silver cadmium aluminum selenide AgCd₂AlSe₄ in I4̄2m; PET-MAD-S 1.6 (machine-learned potential); bulk modulus K: 51 GPa